r²SCAN molecular dynamics gives a recoiling Te atom in Sb2Te3 (tetradymite structure, bonded to 3 Sb, 140-atom cell at 0 K, at r2SCAN+rVV10's lattice, kicked about 3° off [0001], 53° from pointing at a bonded neighbour, on a line that passes 2.3 Å from the Te atom 3.8 Å ahead) a maximum PKA displacement at a recoil energy of 6.91 eV of 2.48 Å, a maximum PKA displacement at a recoil energy of 8.29 eV of 2.80 Å, a maximum PKA displacement at a recoil energy of 9.95 eV of 3.12 Å, a maximum PKA displacement at a recoil energy of 10.9 eV of 3.27 Å and a maximum PKA displacement at a recoil energy of 11.9 eV of 3.40 Å.
r²SCAN molecular dynamics gives a recoiling In atom in ordered In₀.₅Ga₀.₅As (CuAu-ordered zinc blende structure, bonded to 4 As, 144-atom cell at 0 K, kicked along [-0.52 -0.3 1], 24° from pointing at a bonded neighbour, on a line that passes 1.1 Å from the As atom 2.4 Å ahead) a maximum PKA displacement at a recoil energy of 6.91 eV of 1.91 Å, a maximum PKA displacement at a recoil energy of 8.29 eV of 2.27 Å, a maximum PKA displacement at a recoil energy of 9.95 eV of 2.57 Å, a maximum PKA displacement at a recoil energy of 11.9 eV of 2.85 Å, a maximum PKA displacement at a recoil energy of 14.3 eV of 3.14 Å and a maximum PKA displacement at a recoil energy of 15.7 eV of 3.27 Å.
r²SCAN molecular dynamics gives a recoiling Al atom in AlAs [#216] (bonded to 4 As, 144-atom cell at 0 K, kicked along [-1 0.15 0.55], 46° from pointing at a bonded neighbour, on a line that passes 1.1 Å from the As atom 4.6 Å ahead) a maximum PKA displacement at a recoil energy of 20.6 eV of 3.24 Å, a maximum PKA displacement at a recoil energy of 24.8 eV of 3.36 Å, a maximum PKA displacement at a recoil energy of 27.1 eV of 3.97 Å and a maximum PKA displacement at a recoil energy of 29.7 eV of 5.88 Å.
r²SCAN molecular dynamics gives a recoiling Sb atom in GaSb [#216] (bonded to 4 Ga, 144-atom cell at 0 K, kicked along [-0.2 -1 -0.57], 29° from pointing at a bonded neighbour, on a line that passes 1.3 Å from the Ga atom 2.3 Å ahead) a maximum PKA displacement at a recoil energy of 6.91 eV of 1.54 Å, a maximum PKA displacement at a recoil energy of 8.29 eV of 1.82 Å, a maximum PKA displacement at a recoil energy of 9.95 eV of 2.19 Å, a maximum PKA displacement at a recoil energy of 11.9 eV of 2.56 Å, a maximum PKA displacement at a recoil energy of 13.1 eV of 2.74 Å and a maximum PKA displacement at a recoil energy of 14.3 eV of 2.89 Å.